ZrMoS3Te in P3m1
functional: HISS
calculated Eg: 0.00 eV

IrBiS in Pca21
functional: DFT-PBEsol
bulk elastic modulus: 147 GPa